## NaSrBi, (10-10) film, about 7 Å thick (on the ordered crystal's own axes), with Ba for the outermost Sr
PBEsol+D3(BJ) results
electron affinity: 2.5 eV

## BiAsSe(1 1 0) [Pnma, orthorhombic], 7.0 Å film
mBEEF results
electron affinity: 4.5 eV

## MgTeMoO₆ [P2₁2₁2, orthorhombic], atomically thin sheet, 2 layers
optB86b-vdW results
electron affinity: 5.0 eV

## MnMg₂Cl₆, neutral point defect V(Cl) (next to 1 Mg and 2 Mn) in a sheet, 27-atom cell
HSE06 results
electron affinity: 3.1 eV

## ordered MgSe₀.₅Te₀.₅(101̄0) [R3̄m, rhombohedral], 10.4 Å film
PBEsol results
electron affinity: 4.0 eV

## HgAgRbSe₂(0 1 0) [C2/m, monoclinic], 4.4 Å film
PBEsol results
electron affinity: 2.9 eV

## Ga3As2Sb [P31m], (10-10) surface, 6.2 Å film
HISS results
electron affinity: 4.4 eV

## W3MoS8 [Pm], sheet, 2 layers
r²SCAN+rVV10 results
remark: doubtful
electron affinity: 4.2 eV

## SnSSe [P2/m, monoclinic], atomically thin sheet, 2 layers
LDA results
electron affinity: 5.3 eV

## ordered GaAs₀.₅Sb₀.₅(1 0 0) [Pmn2₁, orthorhombic], 4.2 Å film
PBEsol results
electron affinity: 3.9 eV

## V₂SrO₆(0 0 1) [C2/c, monoclinic], 11.2 Å film
vdW-DF2 results
electron affinity: 4.3 eV

## Cd2ZnSe3 [Imm2], (010) surface, 12.6 Å film
LDA results
electron affinity: 4.6 eV

## BaGaSnSb3 [P21/m], (010) surface, 9.0 Å film
r2SCAN results
electron affinity: 4.0 eV

## Hf₃S₄Se₂ [P31m, trigonal], atomically thin sheet, 1 layer
HSEsol results
remark: doubtful
electron affinity: 4.9 eV

## Rb2MgHF3, (100) film, about 10 Å thick ({100} on the underlying tetragonal axes), with Cs for the outermost Rb
HSE06 results
electron affinity: 0.6 eV

## ScLaO₃(0 0 1) [P2₁/m, monoclinic], 12.8 Å film
LDA results
electron affinity: 2.2 eV

## Bi₂Ni₂HfMg(1 1 0) [I4̄2d, tetragonal], 4.4 Å film
HSE06 results
electron affinity: 3.6 eV

## KNaC2 [Pnma], (010) surface, 13.6 Å film
LDA results
electron affinity: 1.3 eV

## Cr2Ag2SbS6 [C2/m], (010) surface, 16.1 Å film
r2SCAN results
electron affinity: 4.7 eV

## CdCs₂GeTe₄(1 0 0) [I4̄2m, tetragonal], 13.5 Å film
PBEsol results
electron affinity: 4.1 eV

## BiMnS₂Br(1 0 0) [C2/m, monoclinic], 18.7 Å film
r²SCAN+rVV10 results
remark: not the ground state
electron affinity: 3.9 eV

## WTe2, S substituting for Te in a sheet, 1 in 24
HISS+SOC results
remark: doubtful
electron affinity: 3.7 eV

## ScInS3 [Cmc21], sheet, 1 layer
rVV10 results
electron affinity: 4.8 eV

## ordered Mg₀.₂Cd₀.₂Zn₀.₆Te(1 0 0) [Imm2, orthorhombic], 8.8 Å film
r2SCAN results
electron affinity: 3.3 eV